Computed values

r²SCAN predicts that tetragonal Be2Ni3 (I4/mmm) has a bulk elastic modulus of 202 GPa.
r2SCAN+rVV10 gives tetragonal AgLiKSbS4 (P-42_1m) a bulk elastic modulus of 34 GPa.